Q: What does PBEsol+DMFT give for the (010) surface of MnAl2 (Fddd) (7.9 Å film)?
A: The largest lasting moment of a d shell in the paramagnet is 2.750 μB and the largest instantaneous moment of a d shell is 3.056 μB.

Task: estimate the PBEsol+DMFT result for substitutional Al on the Si site (AlSi) in CoFeSi (Pnma, no. 62) (site fraction 1/8).
Answer: largest lasting moment of a d shell in the paramagnet 1.270 μB and largest instantaneous moment of a d shell 2.043 μB

Task: estimate the PBEsol+DMFT result for a neutral Ru vacancy (VRu) in Co₃Ir₃Ru (P6₃/m, no. 176) (28-atom supercell).
Answer: largest lasting moment of a d shell in the paramagnet 0.486 μB and largest instantaneous moment of a d shell 1.580 μB

Task: estimate the PBEsol+DMFT result for the (111) surface of RhIn2 (Fm-3m) (7.2 Å film).
Answer: largest lasting moment of a d shell in the paramagnet 0.048 μB, largest instantaneous moment of a d shell 1.113 μB and mass enhancement of the quasiparticles 1.046

Task: estimate the PBEsol+DMFT result for Zn₄Pt₄Rh₃IrSc₄ (P-43m, no. 215).
Answer: largest lasting moment of a d shell in the paramagnet 0.069 μB, largest instantaneous moment of a d shell 1.122 μB and mass enhancement of the quasiparticles 1.043

Q: What does PBEsol+DMFT give for substitutional Cr on the Cu site (CrCu) in AuCuF₅ (C2/c, no. 15) (site fraction 1/4)?
A: The largest lasting moment of a d shell in the paramagnet is 2.943 μB and the largest instantaneous moment of a d shell is 3.040 μB.

Task: estimate the PBEsol+DMFT result for a (110)-oriented film of Rh₄Ir (parent-cubic {210} orientation, with a thickness of about 8 Å).
Answer: largest lasting moment of a d shell in the paramagnet 0.209 μB, largest instantaneous moment of a d shell 1.321 μB and mass enhancement of the quasiparticles 1.209

Task: estimate the PBEsol+DMFT result for substitutional Sb on the Mo site (Sb_Mo) (next to 3 S and 3 Se) in V₂Mo₂S₅Se₃ (P1, no. 1) (site fraction 1/4).
Answer: largest lasting moment of a d shell in the paramagnet 0.351 μB and largest instantaneous moment of a d shell 1.847 μB

Q: What does PBEsol+DMFT give for Co₂FeScSb₂ (Pmn2₁, no. 31)?
A: The largest lasting moment of a d shell in the paramagnet is 2.473 μB and the largest instantaneous moment of a d shell is 2.713 μB.

Task: estimate the PBEsol+DMFT result for substitutional Hg on the Al site (HgAl) in Al₄RhSrSi₂ (P4/mmm, no. 123) (site fraction 1/16).
Answer: largest lasting moment of a d shell in the paramagnet 0.040 μB and largest instantaneous moment of a d shell 1.074 μB

Q: What does PBEsol+DMFT give for substitutional P on the Se site (P_Se) (site 1 of 4) in SnVS₂Se₂ (Pm, no. 6) (dopant: P, 25%)?
A: The largest lasting moment of a d shell in the paramagnet is 1.928 μB and the largest instantaneous moment of a d shell is 2.411 μB.

Q: What does PBEsol+DMFT give for a neutral Ir vacancy (VIr) in Co₄IrNb (F-43m, no. 216) (24-atom supercell)?
A: The largest lasting moment of a d shell in the paramagnet is 0.596 μB and the largest instantaneous moment of a d shell is 1.747 μB.